[r2SCAN+D3(BJ)] ordered W0.5Mo0.5S1.5Se0.5 in P3m1, (0001) biaxial strain, ε = +2.4%: hole mass (harmonic mean over directions) = 0.642 m_e, energy relative to the unstrained cell = 17.63 meV/atom, mean in-plane stress, positive in tension = 6.266 GPa
[r2SCAN] AlGaO3 in R3c, (0001) biaxial strain, ε = +2.4%: hole mass (harmonic mean over directions) = 2.211 m_e, energy relative to the unstrained cell = 17.33 meV/atom, mean in-plane stress, positive in tension = 12.39 GPa